Computed values

a-In–Ga–Zn–O with cation ratio In:Ga:Zn = 2:3:1, Ga atom (bonded to 4 O at 1.82 to 1.87 Å), pristine structure from quench run 8 by LAK on r²SCAN geometries (remark: such values missed their lab check; a learned potential made the glass) -> quadrupole coupling C_Q of ⁷¹Ga 16.7 MHz
chlorinated α-Al2O3(0001), with 5.1 terminal Cl and 5.1 bridging OH per nm², reaction O-H* + WF6 → O-WF5* + HF (first ligand exchange), 1.37 nm² cell by r²SCAN+rVV10 (remark: not checked against measurements; other bonds change too) -> reaction energy (from the separated reactants to the separated products) 2.00 eV, reaction energy (from the separated reactants to the adsorbed products, before desorption) 1.51 eV, desorption energy of the gaseous product 0.49 eV
indium zinc oxide (amorphous, 1 In per 3 Zn), O atom (bonded to 1 In and 3 Zn; 3.92 Å from the defect) at interstitial H (charge +1; as a hydroxyl; nearest metals Zn at 2.3 Å, Zn at 2.5 Å, Zn at 2.5 Å, Zn at 2.5 Å and In at 2.6 Å) by HSE06 on r²SCAN geometries (remark: such values missed their lab check; a learned potential made the glass) -> quadrupole coupling C_Q of ¹⁷O -2.88 MHz
cubic Rh (space group Fm$\bar{3}$m), Ti_Rh + O_i defect complex, supercell, N$_{sites}$ = 108 by r²SCAN (remark: not checked against measurements; the interaction reaches far, so further shells and periodic images may matter; only an order of magnitude, with no vibrational entropy) -> log10 of the equilibrium pairing constant (the pairs' concentration over the product of the lone atoms', all per host atom, in dilute solution at 100 °C) 11.8, log10 of the equilibrium pairing constant (the pairs' concentration over the product of the lone atoms', all per host atom, in dilute solution at 400 °C) 6.8
reaction Si2H6* → 2 SiH3* on Co/Si-terminated CoSi(100) precovered with 2.6 acac per nm², 1.56 nm² cell, acac: acetylacetonate by harmonic transition-state theory on r²SCAN+rVV10//rev-vdW-DF2 (remark: the same calculation in rev-vdW-DF2 missed its lab check on clean surfaces' barriers; the barrier may be too high, as the path starts above the reactants' lowest state; the slab's lower magnetic state isn't used) -> log10 of the backward rate constant in s⁻¹ (300 °C, per site at unit coverages) -0.4, log10 of the reaction probability per collision from the gas (300 °C, if the layer doesn't block it) -10.1
Mo migration along the fcc Ir Σ11 (113)[1$\bar{1}$0] symmetric tilt GB by PBEsol (remark: the same calculation in r2SCAN missed its lab check) -> segregation energy from its most stable site in bulk Ir (negative if bound) -0.05 eV
dehydrated a-SiO$_2$ (strained, exposed Si sites, 1.4 free OH nm⁻²), surface Si atom (bonded to 4 O, and to N of the adsorbate; 1.0 Å below the adsorbate-free surface's top heavy atom) beside intact adsorbed Zr(NMe2)4, at a coverage of 0.69/nm² by PBEsol ΔSCF on r²SCAN+rVV10 geometries (remark: its lab check passed, but had no case like this; one small patch, and a learned potential made the glass; the surface is metastable, as it has a lower form) -> core-level Si 2p3/2 binding energy (from the vacuum level of the adsorbate-free surface, calibrated to one measured line) 108.23 eV, core-level Si 2p3/2 binding-energy shift (relative to the substrate's own line) -0.34 eV
2H-AlN, W$_\text{Al}$ center, charge -1, spin 2, about Cs symmetry, nucleus: N with 3 Al at 1.84 to 1.85 Å and 1 W at 2.03 Å, 2.03 Å from the atom with the most spin by r²SCAN on HSE06 geometries (remark: sensitive to the k-mesh; in a test radical the isotropic part was over 25% off the all-electron value) -> isotropic ¹⁴N hyperfine coupling a 2.50 MHz, axial ¹⁴N hyperfine coupling b (A∥ = a + 2b) -1.15 MHz